## monoclinic hafnia, Au_{Hf} center, net spin 0 μB at charge -3 and 1 μB at charge -4
r²SCAN results
remark: it has rearranged away from the named sites; one charge is never the lowest (negative U); such values missed their lab check
Franck–Condon shift dFC in charge state -3, from the geometry of charge state -4: 1.88 eV
Huang–Rhys factor on the q = -3 potential energy surface, starting from the q = -4 structure: 82
1D effective phonon energy ħΩ, charge -3, -3/-4 CCD: 20 meV
1D effective phonon energy ħΩ, charge -4, -3/-4 CCD: 17 meV